First-principles data

* Sr/Zr co-doped BaTiO3 perovskite (2 Sr replacing Ba and 2 Zr replacing Ti per 8 f.u.), single SQS supercell, relaxed to zero stress, Cm symmetry, pseudocubic lattice with a ≤ b ≤ c, monodomain at 0 K, strain clamped: r²SCAN+rVV10 with PBEsol's Born charges and ε∞ (remark: this method missed its lab check; the cell is polar, so this may be a frozen ferroelectric's response) lowest principal value of the static dielectric constant κ 27.8, intermediate principal static relative permittivity 53.0, highest principal value of the static permittivity tensor 53.4
* Ruddlesden-Popper Sr4Hf3O10, (001) film at -2% biaxial strain, space group P21/c, the ideal Ruddlesden-Popper cell's axes a ≤ b, single domain at 0 K and fixed strain: DFT-PBEsol (remark: not checked against measurements; the Ruddlesden-Popper cell can't hold tilts that may lower it) lowest principal value of the static dielectric constant κ 19.3, intermediate principal static relative permittivity 26.3, highest principal value of the static permittivity tensor 36.9
* perovskite cell of 8 BaTiO3 units with 1 of its barium atoms replaced by lead, SG R3m, relaxed to stress = 0, a_pc ≤ b_pc ≤ c_pc, 1 domain, 0 K, const. strain: r²SCAN+rVV10 with PBEsol's Born charges and ε∞ (remark: this method missed its lab check; the cell is polar, so this may be a frozen ferroelectric's response) lowest principal value of the static dielectric constant κ 32.4, intermediate principal static relative permittivity 80.6, highest principal value of the static permittivity tensor 80.6
* anatase cell of 16 TiO2 units with 2 of its Ti sites occupied by W and 1 left vacant, most stable configuration found, cell and ions fully relaxed, C2 symmetry, ideal anatase axes (a ≤ b), single-domain response at fixed strain, T = 0 K: DFT (LDA) (remark: the same calculation in r2SCAN+rVV10 missed its lab check) lowest principal value of the static dielectric constant κ 23.0, intermediate principal static relative permittivity 51.1, highest principal value of the static permittivity tensor 54.1
* perovskite BaTiO3 with 1 Sc_Ti and 1 Nb_Ti substitutions in 8 formula units, Cm symmetry, lowest in energy of the configurations tested, zero-stress cell, axes a_pc ≤ b_pc ≤ c_pc, single domain at constant strain and 0 K: DFT (LDA) (remark: the same calculation in r2SCAN+rVV10 missed its lab check; the cell is polar, so this may be a frozen ferroelectric's response) lowest principal value of the static dielectric constant κ 37.3, intermediate principal static relative permittivity 89.4, highest principal value of the static permittivity tensor 104
* perovskite cell of 8 SrHfO3 units with 1 of its strontium atoms replaced by zinc, at zero stress, Pm phase, pseudocubic a ≤ b ≤ c, monodomain, 0 K, strain held fixed: r²SCAN+rVV10 with PBEsol's Born charges and ε∞ (remark: this method missed its lab check) lowest principal value of the static dielectric constant κ 22.5, intermediate principal static relative permittivity 24.7, highest principal value of the static permittivity tensor 27.8
* (111)-oriented CaTiO3/CaHfO3 perovskite superlattice, stress-free P21/c phase, 3/1 cation-plane repeat, pseudocubic a ≤ b ≤ c, monodomain, clamped (constant strain) at 0 K: r²SCAN+rVV10 with PBEsol's Born charges and ε∞ (remark: this method missed its lab check; r2SCAN+rVV10 overestimates undoped CaTiO3's permittivity) lowest principal value of the static dielectric constant κ 89.1, intermediate principal static relative permittivity 113, highest principal value of the static permittivity tensor 133